First-principles data

Formula & System & Theory & Remark & Length of the shortest adsorbate-to-surface Br-Co bond [Å] & Largest change in d(Br–H) from the free to the adsorbed molecule [Å] \\
\hline
HBr adsorbed on bare Co(0001) & coverage 1.19 per nm², intact & r2SCAN+rVV10 & at best metastable, as a reacted form is lower in r2SCAN+rVV10 & 2.66 & 0.015 \\